## TiCoSi (titanium cobalt silicide) (space group #157), Lu_{Ti} defect, site fraction 1/9
DFT (PBEsol) results
substitution energy E_sub: 0.79 eV

## BaTaRuAs2 (barium tantalum ruthenium arsenide) (space group #119), Si_{As} defect, site fraction 1/10
PET-OMat-S (machine-learned potential) results
substitution energy E_sub: 0.76 eV

## ordered In0.5Ga0.5Se (space group #51), Cd_{In} defect, site fraction 1/8
vdW-DF-C09 results
remark: doubtful: it includes the strain energy of another functional's geometry
substitution energy E_sub: 0.70 eV

## Au-Cu-Bi compound Au5CuBi (space group #123), Ni_{Cu} defect, site fraction 1/4
r2SCAN meta-GGA results
substitution energy E_sub: 0.51 eV